{"compound": "Si(110) with H termination away from the reaction site", "system": "reaction Ge2H5* → GeH* + GeH4(g) (elimination from an adsorbed fragment; the group's GeH3 leaves with one of its own H atoms) at two bonded surface atoms (Si-Ge2H5 and Si-H), lateral cell area of 1.25 nm²", "method": "ωB97M-V//r2SCAN+rVV10", "remark": "not checked against measurements", "activation barrier [eV]": 1.66, "reverse barrier (from the adsorbed products) [eV]": 0.30, "overall barrier (largest rise from any state to a later one, desorption included) [eV]": 1.77}
{"compound": "bare Cu2O(111) surface", "system": "reaction HfCl4 → HfCl3* + Cl* (dissociative adsorption), lateral cell area of 1.24 nm²", "method": "HSE06-D3(BJ)//r2SCAN+rVV10", "remark": "r2SCAN+rVV10 missed its lab check on barriers; the reference surface relaxed to a lower form", "activation barrier (from the adsorbed state) [eV]": 0.46, "transition-state energy (relative to the separated reactants) [eV]": -3.37, "reverse barrier [eV]": -0.07, "overall barrier (largest rise from any state to a later one) [eV]": 0.54}
{"compound": "bare tungsten(110)", "system": "reaction [C5H4N]* + HfCl4 → Cl* + [C5H4N]HfCl3* at a full inhibitor layer of pyridine (bound by pyridine → C5H4N* + ½ H2; 4.7 per nm²), slab cell with a surface area of 1.48 nm²", "method": "optB88-vdW//r2SCAN+rVV10", "remark": "not checked against measurements; a higher saddle may lie on the way", "activation barrier (from the adsorbed state) [eV]": 1.53}
{"compound": "a-Al2O3 (7.2 OH/nm²)", "system": "reaction OH* + Hthd → thd* + H2O (Hthd = 2,2,6,6-tetramethyl-3,5-heptanedione (enol)), slab cell with a surface area of 2.22 nm²", "method": "HSE06-D3(BJ)//r2SCAN+rVV10", "remark": "r2SCAN+rVV10 missed its lab check on barriers; one patch of a glass that a learned potential made; the slab has a lower form", "activation barrier (from the adsorbed state) [eV]": 0.56, "transition-state energy (relative to the separated reactants) [eV]": -0.90}
{"compound": "H/Si0.5Ge0.5(100)-(2×1) with 1 H on every dimer atom", "system": "reaction Si-H* + BCl3 → Si-BCl2* + HCl (ligand exchange on a hydrogen-ended surface), lateral cell area of 1.22 nm²", "method": "HSE06-D3(BJ)//r2SCAN+rVV10", "remark": "not checked against measurements; one random arrangement of the alloy", "activation barrier (from the adsorbed state) [eV]": 1.44, "transition-state energy (relative to the separated reactants) [eV]": 1.06, "reverse barrier (from the adsorbed products) [eV]": 0.86, "overall barrier (largest rise from any state to a later one, desorption included) [eV]": 1.44}
{"compound": "a-SiO2 with 4.1 OH/nm²", "system": "etch step (*O)SiF3 + HF(g) + H2O(g) → *OH + H2O(g) + SiF4(g) (HF breaking the last Si-O back bond, with H2O as the proton's relay; once the site has reacted with 2 HF), Si site with initial d(Si–F) = 1.57, 1.57, 1.57 Å and d(Si–O) = 1.59 Å, 1.45 nm² supercell", "method": "r2SCAN+rVV10", "remark": "this method missed its lab check on barriers; one patch of a glass that a learned potential made; one site of one small amorphous model; the surface is metastable, as it has a lower form", "activation barrier (from the adsorbed state) [eV]": 0.55, "transition-state energy (relative to the separated reactants) [eV]": -1.00, "reverse barrier (from an intermediate) [eV]": 0.19, "overall barrier (largest rise from any state to a later one, desorption included) [eV]": 1.48}
{"compound": "clean GaP(110) slab", "system": "reaction Al(CH3)3(g) → Al(CH3)2* + CH3* (dissociative adsorption; Al(CH3)2 goes to the P atom and CH3 to the Ga atom) at two bonded surface atoms (bare Ga and bare P), lateral cell size 1.25 nm²", "method": "RPBE//r2SCAN+rVV10", "remark": "r2SCAN+rVV10 missed its lab check on barriers", "activation barrier (from the adsorbed state) [eV]": -0.11, "transition-state energy (relative to the separated reactants) [eV]": -0.17, "reverse barrier [eV]": 0.02, "overall barrier (largest rise from any state to a later one) [eV]": 0.00}
{"compound": "adsorbate-free, TiO2-terminated (001) slab of tetragonal SrTiO3", "system": "etch step *Ti + *OH + HF(g) → *Ti-F + H2O(g) (HF turning OH into H2O, with its F going to Ti; once the site has reacted with 1 HF), A = 1.21 nm² per surface cell", "method": "r2SCAN+rVV10", "remark": "not checked against measurements; no saddle was found; the barrier from the intact adsorbed state is unknown", "activation barrier (from the start of the path) [eV]": 0.00, "overall barrier (largest rise from any state to a later one, desorption included) [eV]": 0.55}
{"compound": "surface-fluorinated rutile TiO2(110) with F coverages of 5.2 nm⁻² (terminal) and 5.2 nm⁻² (bridging)", "system": "etch step *TiF + *O + HF(g) + HF(g) → *TiF-F + *O-H + HF(g) (HF splitting its H-F bond over TiF and O, with a second HF as the proton's relay), A = 1.15 nm² per surface cell", "method": "RPBE//r2SCAN+rVV10", "remark": "not checked against measurements; sensitive to the slab's thickness; the surface is metastable, as it has a lower form", "activation barrier (from the adsorbed state) [eV]": 1.44, "transition-state energy (relative to the separated reactants) [eV]": 1.38, "reverse barrier (from the adsorbed products) [eV]": 0.43}
{"compound": "amorphous Si3N4 with surface densities of 4.3 NH2 and 4.3 NH per nm²", "system": "reaction N-H* + MoO2(acac)2 → N-MoO2(acac)* + Hacac (MoO2(acac)2 = bis(acetylacetonato)dioxomolybdenum) at a full inhibitor layer of acetic acid (bound by AcOH + NH2* → C2H3O2* + NH3; 4.3 per nm²), less one molecule per cell,, slab cell with a surface area of 1.16 nm²", "method": "HSE06-D3(BJ)//r2SCAN+rVV10", "remark": "not checked against measurements; crowded by its periodic images; its edge-sharing tetrahedra may be unusually reactive; one patch of a glass that a learned potential made; the slab has a lower form", "activation barrier (from the adsorbed state) [eV]": 1.60}
{"compound": "hydroxylated monoclinic ZrO2 (-111) surface with a bridging OH density of 4.5 nm⁻²", "system": "reaction Hacac → acac* + H* (by O-H scission; Hacac = acetylacetone (enol)), slab cell with a surface area of 1.33 nm²", "method": "HSE06-D3(BJ)//r2SCAN+rVV10", "remark": "r2SCAN+rVV10 missed its lab check on barriers; a lower path may exist", "activation barrier (from the adsorbed state) [eV]": 0.11, "transition-state energy (relative to the separated reactants) [eV]": -1.14}
{"compound": "hydroxylated MgO(111) with 13.1 bridging OH per nm²", "system": "reaction O-Mg(C5H5)* + H2O → O-Mg(OH)* + CpH (co-reactant's ligand exchange; following O-H* + MgCp2 → O-Mg(C5H5)* + CpH; the grafted Mg is bonded to one O and two OH of the surface), lateral cell area of 0.91 nm²", "method": "ωB97M-V//r2SCAN+rVV10", "remark": "r2SCAN+rVV10 missed its lab check on barriers; a lower path may exist", "activation barrier (from the adsorbed state) [eV]": 1.13, "transition-state energy (relative to the separated reactants) [eV]": 0.43, "reverse barrier (from the adsorbed products) [eV]": 0.46, "overall barrier (largest rise from any state to a later one, desorption included) [eV]": 1.13}
{"compound": "a-Ta2O5 with 4.7 OH/nm²", "system": "reaction O-H* + Zr(NMe2)4 → O-Zr(NMe2)3* + HNMe2 (first ligand exchange), lateral cell area of 1.27 nm²", "method": "rev-vdW-DF2//r2SCAN+rVV10", "remark": "r2SCAN+rVV10 missed its lab check on barriers; a barrierless path may exist; a lower path may exist; one patch of a glass that a learned potential made", "activation barrier (from the adsorbed state) [eV]": 0.05, "transition-state energy (relative to the separated reactants) [eV]": -1.37, "reverse barrier (from the adsorbed products) [eV]": 0.54}
{"compound": "hydrogen-terminated GaN(0001) surface", "system": "reaction AlCl3(g) + H* → AlCl2* + HCl(g) (exchange with a surface group; the molecule's Cl atom bonds to the surface group's H atom, and the rest of the molecule stays on the surface) at a surface Ga atom, 3/4 ML H, 1.05 nm² supercell", "method": "r2SCAN+rVV10", "remark": "not checked against measurements", "activation barrier (from an intermediate) [eV]": 1.34, "transition-state energy (relative to the separated reactants) [eV]": -0.70, "reverse barrier (from an intermediate) [eV]": 1.07, "overall barrier (largest rise from any state to a later one, desorption included) [eV]": 2.07}
{"compound": "clean Ge(001)-2×1", "system": "reaction BH3(g) → BH2* + H* (dissociative adsorption; BH2 goes to the Ge atom and H to the Sn atom) at neighbouring atoms of two dimers in one row (bare Ge and bare Sn), 2.56 nm² cell", "method": "RPBE//r2SCAN+rVV10", "remark": "r2SCAN+rVV10 missed its lab check on barriers; a higher saddle may lie on the way", "activation barrier (from the adsorbed state) [eV]": 1.01, "transition-state energy (relative to the separated reactants) [eV]": 0.14, "reverse barrier [eV]": 0.25}
{"compound": "bare ruthenium(0001)", "system": "reaction BuSH → C4H9S* + H* (by C-H scission; BuSH = butanethiol), slab cell with a surface area of 1.01 nm²", "method": "optB88-vdW//r2SCAN+rVV10", "remark": "r2SCAN+rVV10 missed its lab check on barriers", "activation barrier (from the adsorbed state) [eV]": 0.61, "transition-state energy (relative to the separated reactants) [eV]": -1.10}
{"compound": "a-InGaZnO4 (6.9 OH/nm²)", "system": "reaction HfCl4 → HfCl3* + Cl*, slab cell with a surface area of 1.16 nm²", "method": "HSE06-D3(BJ)//r2SCAN+rVV10", "remark": "r2SCAN+rVV10 missed its lab check on barriers; a lower path may exist; an unconfirmed saddle; includes a rearrangement of the surface; one patch of a glass that a learned potential made; other bonds change too; the adsorbed molecule has a nearly broken bond; the slab has a lower form", "activation barrier (from the adsorbed state) [eV]": 1.57}
{"compound": "(110)-oriented germanium in which every top surface atom carries one H atom", "system": "etch step (*Ge)(*GeH)2GeH + NH3(g) → (*Ge)(*GeH)GeH(NH2) + *GeH2 (NH3 breaking the Ge-Ge chain bond), 1.36 nm² slab model", "method": "RPBE//r2SCAN+rVV10", "remark": "r2SCAN+rVV10 missed its lab check on barriers", "activation barrier (from the adsorbed state) [eV]": 2.23, "transition-state energy (relative to the separated reactants) [eV]": 2.28, "reverse barrier [eV]": 0.53, "overall barrier (largest rise from any state to a later one) [eV]": 2.28}
{"compound": "bare copper(111)", "system": "reaction [C2F3O2]* + Hf(NMe2)4 → NMe2* + [C2F3O2]Hf(NMe2)3* (Hf(NMe2)4 = tetrakis(dimethylamido)hafnium) at a full inhibitor layer of CF3COOH (bound by CF3COOH → C2O2F3* + ½ H2; 6.1 per nm²), slab cell with a surface area of 1.48 nm²", "method": "r2SCAN+rVV10", "remark": "not checked against measurements; a lower path may exist; from a constrained structure, not a true saddle; the adsorbed precursor is ionized, so this holds only at about one per cell", "activation barrier (from the adsorbed state) [eV]": 4.68}
{"compound": "bare bixbyite In2O3(111)", "system": "ligand transfer O* + BF3 → O-BF2* + F*, which hands F to a top In atom (originally bonded to 5 O), 1.78 nm² cell", "method": "ωB97M-V//r2SCAN+rVV10", "remark": "not checked against measurements; the ligand ends on another atom", "activation barrier (from the adsorbed state) [eV]": 0.49, "transition-state energy (relative to the separated reactants) [eV]": -1.51, "reverse barrier [eV]": 0.22}
{"compound": "bare molybdenum(110)", "system": "reaction [C5H7O2]* + Mo(C6H6)2 → [C5H7O2]Mo(C6H6)* + C6H6 at a full inhibitor layer of acetylacetone (enol) (bound by Hacac → C5H7O2* + ½ H2; 3.3 per nm²), slab cell with a surface area of 1.54 nm²", "method": "optB88-vdW//r2SCAN+rVV10", "remark": "not checked against measurements; from a constrained structure, not a true saddle; the true top may be higher", "activation barrier (from the adsorbed state) [eV]": 1.65}
{"compound": "clean (111) surface of Rh", "system": "reaction AlMe2* → AlMe* + Me* (further dissociation; following AlMe3 → AlMe2* + Me*; the grafted Al is bonded to three Rh of the surface), lateral cell area of 0.99 nm²", "method": "RPBE//r2SCAN+rVV10", "remark": "not checked against measurements; its electronic state is in doubt; r2SCAN+rVV10's magnetism here may be an artefact", "activation barrier [eV]": 0.04, "reverse barrier [eV]": -0.02}
{"compound": "hydroxylated monoclinic HfO2(-111) surface with terminal and bridging OH densities of 2.3 and 2.3 nm⁻², respectively", "system": "reaction O-H* + Hf(NMe2)4 → O-Hf(NMe2)3* + HNMe2 (first ligand exchange), lateral cell area of 1.31 nm²", "method": "RPBE//r2SCAN+rVV10", "remark": "r2SCAN+rVV10 missed its lab check on barriers", "activation barrier (from the adsorbed state) [eV]": 0.05, "transition-state energy (relative to the separated reactants) [eV]": 0.97, "reverse barrier (from the adsorbed products) [eV]": 0.47}
{"compound": "clean Si(001)-2×1, strained by −1.5% in its plane", "system": "reaction Sn (second layer) + Si (top layer) → Sn (top layer) + Si (second layer) (direct exchange between the top two layers; the two bonded atoms swap places directly, with no adatom or vacancy to help), 2.29 nm² cell", "method": "RPBE//r2SCAN+rVV10", "remark": "not checked against measurements; a bare dimer is flat rather than buckled in some state; a spin crossing wasn't calculated; a structure isn't fully relaxed; its electronic state is in doubt", "activation barrier [eV]": 0.69, "reverse barrier (from an intermediate) [eV]": 1.23, "overall barrier (largest rise from any state to a later one) [eV]": 0.95}
{"compound": "TiN(111), with a full layer of O in the places of the next N, and H on one O in three, carrying the product of O-H* + RuCp2 → O-Ru(C5H5)* + CpH", "system": "reaction Ru(C5H5)* + H2 → RuH(C5H5)* + H* (with that H on an atom that held the fragment), slab cell with a surface area of 0.93 nm²", "method": "r2SCAN+rVV10", "remark": "not checked against measurements", "activation barrier (from the adsorbed state) [eV]": 0.67, "transition-state energy (relative to the separated reactants) [eV]": 0.56, "reaction energy (from the separated reactants to the adsorbed products) [eV]": 0.41}
{"compound": "In-substituted GaN(0001) (one In at the closest equivalent top-layer position with no bond to the reaction site, surface otherwise H-covered)", "system": "reaction NH3(g) + CH3* → NH2* + CH4(g) (exchange with a surface group; the molecule's H atom bonds to the surface group's C atom, and the rest of the molecule stays on the surface) at a surface Ga atom, θ_H = 0.75 ML, neighbouring Ga site occupied by H, cell area 1.05 nm²", "method": "rev-vdW-DF2//r2SCAN+rVV10", "remark": "not checked against measurements", "activation barrier (from the adsorbed state) [eV]": 1.44, "transition-state energy (relative to the separated reactants) [eV]": -0.27, "reverse barrier (from the adsorbed products) [eV]": 0.26}
{"compound": "hydrogen-terminated AlN(0001) surface", "system": "reaction GaCl3(g) + H* → GaCl2* + HCl(g) (exchange with a surface group; the molecule's Cl atom bonds to the surface group's H atom, and the rest of the molecule stays on the surface) at a surface Al atom, 3/4 ML H, 1.00 nm² supercell", "method": "ωB97M-V//r2SCAN+rVV10", "remark": "not checked against measurements", "activation barrier (from the adsorbed state) [eV]": 1.96, "transition-state energy (relative to the separated reactants) [eV]": -0.20}
{"compound": "OH- and H-covered GaAs(110), each outermost Ga bearing one OH and each outermost As one H", "system": "reaction O-H* + SiMe3(NMe2) → O-SiMe3* + HNMe2 (first ligand exchange), lateral cell area of 1.35 nm²", "method": "HSE06-D3(BJ)//r2SCAN+rVV10", "remark": "r2SCAN+rVV10 missed its lab check on barriers", "activation barrier (from the adsorbed state) [eV]": 0.83, "transition-state energy (relative to the separated reactants) [eV]": 0.05, "reverse barrier (from the adsorbed products) [eV]": 1.57, "overall barrier (largest rise from any state to a later one, desorption included) [eV]": 0.83}
{"compound": "bare cobalt(0001)", "system": "reaction Ru(EtCp)2 → Ru(EtCp)* + EtCp* (Ru(EtCp)2 = bis(ethylcyclopentadienyl)ruthenium), slab cell with a surface area of 0.84 nm²", "method": "RPBE//r2SCAN+rVV10", "remark": "r2SCAN+rVV10 missed its lab check on barriers; a higher saddle may lie on the way; a lower, reacted state exists; crowded by its periodic images", "activation barrier (from the adsorbed state) [eV]": 1.22}
{"compound": "HfAl2O5 in the amorphous state", "system": "reaction Al-O + NH3 → Al-NH2 + H-O of one molecule with one Al-O bond, at one typical 1.79 Å bond of the attacked AlO4 unit, leaving O shared by 1 Al and 2 Hf, its other bonds at 120° and 128° to this one", "method": "r2SCAN on r2SCAN+rVV10 geometries", "remark": "barely checked against measurements; a learned potential made the glass; other bonds change too; probably about 0.2 eV too low, to judge by coupled cluster on molecules; the search is unsure in glasses with a metal; includes the molecule's move from another atom, where it may react more easily; the attacked bond doesn't fully break; a higher saddle may lie on the way", "activation barrier (from the molecule's lowest state beside the bond) [eV]": 2.56}